First-principles data

crystal  symmetry  system  method  remark  result  experiment
Ca3Ag2In4  #12  (20-1) face, terminated by half a plane of Ca, with Ag beneath  r2SCAN meta-GGA  -  WF 2.86 eV  -
Ra2In2O5  #46  vanadium substitutional on In, 4b (0.25 0.56 0.02), allowed μ_i giving the lowest defect E_form  r²SCAN with HSE06 band edges  further charges may be stable  formation energy E_f of the defect with charge +2 for a Fermi level at the top of the valence band -3.15 eV; formation energy E_f of the defect with charge +1 for a Fermi level at the top of the valence band -1.59 eV  -
Ca3In2As4  #58  O substitutional on As (O_As), Wyckoff site 4g, x = 0.26, y = 0.57, z = 0, growth conditions minimizing the defect's E_form  r²SCAN+rVV10 with HSE06 band edges  -  formation energy E_f of the defect with charge +1 for a Fermi level at the top of the valence band 1.78 eV; formation energy E_f of the defect with charge 0 for a Fermi level at the top of the valence band 2.25 eV; formation energy E_f of the defect with charge -1 for a Fermi level at the top of the valence band 2.74 eV  -
double perovskite NaCa2IO6  -  F substitutional on O (F_O), position 4e, fractional coordinates 0.26, 0.73, 0.43, with the crystal's decomposition phases as atomic reservoirs  r²SCAN with HSE06 band edges  -  formation energy E_f of the defect with charge +1 for a Fermi level at the top of the valence band -0.96 eV; formation energy E_f of the defect with charge 0 for a Fermi level at the top of the valence band 2.03 eV; formation energy E_f of the defect with charge -1 for a Fermi level at the top of the valence band 5.39 eV  -
LaNb3O9  #12  (110) face, terminated by 2 O (out of NbO2), with Nb (out of NbO2) and O beneath, from the bulk band edges  r2SCAN meta-GGA  -  ionisation energy 8.45 eV  -
wurtzite BeO  -  B-B pair (B_Be–B_Be)  PBE0  the host may rearrange around B_Be–B_Be(-4); B_Be–B_Be(-4) may not be converged  binding energy of the complex for B_Be′′′ + B_Be′ ⇌ (B_Be-B_Be)′′′′ (energy released on pairing) 2.58 eV  -
MgCuP  #62  (100) face, Mg-terminated, with Cu beneath  r2SCAN meta-GGA  -  scalar surface stress ½ Tr f (positive if tensile) -0.3 N/m  -
zinc-blende InAs  F-43m  Si on As's site  r²SCAN+rVV10 with HSE06 band edges  -  E(0/−1) - E_VBM 0.02 eV; E_CBM - E(0/−1) 0.40 eV  InAs (F-43m): defect level above the valence band 0.02 eV (for Si, acceptor); InAs (zincblende, F-43m): defect level above the valence band 0.02 eV (for Si, shallow acceptor)
AgCuCdSiTe4  #82  F substitutional on Te (F_Te)  r²SCAN+rVV10 with HSE06 band edges  further charges may be stable  E(+1/−1) - E_VBM 1.11 eV; E_CBM - E(+1/−1) 0.05 eV  -
bixbyite In2O3  Ia-3  H on O's site, in the growth that favours it most  r²SCAN with HSE06 band edges  further charges may be stable  formation energy E_f of the defect with charge +1 for a Fermi level at the top of the valence band -1.39 eV; formation energy E_f of the defect with charge 0 for a Fermi level at the top of the valence band 1.18 eV  -
La2Mn2O3Se2  #139  (103) face, MnO-terminated, with Se beneath, from the bulk band edges  r2SCAN meta-GGA  -  ionisation energy 3.92 eV  -
Hf3SnO8  #3  F substitutional on O (F_O), 2e (0.28, 0.21, 0.82)  r²SCAN with HSE06 band edges  -  emission linewidth at 300 K for hole capture by the -1 charge state 0.72 eV  -
rhombohedral LaAlO3  #167  Hf-N pair (Hf_Al–N_O)  r2SCAN meta-GGA  -  lowest calculated energy vs. the NN pair (charge 0, separation 4.14 Å) 0.31 eV; lowest calculated energy vs. the NN pair (charge 0, separation 4.34 Å) 0.34 eV; lowest calculated energy vs. the NN pair (charge 0, separation 4.35 Å) 0.34 eV  -
wurtzite InP  P63mc  (10-10) surface, ending in InP over InP, from the bulk band edges  HSE06 hybrid DFT  -  ionisation energy 5.54 eV  InP (phase not stated): ionisation energy 5.69 eV (photothreshold)
Zr5Sn3  #193  (10-10) face, Sn-terminated, with Zr beneath  r2SCAN meta-GGA  -  surface energy γ 1.58 J m⁻²  -
CdxAg1−xS (x = 0.875)  #186  statistically disordered mixed crystal  r²SCAN+rVV10  -  formation enthalpy -0.65 eV atom⁻¹  -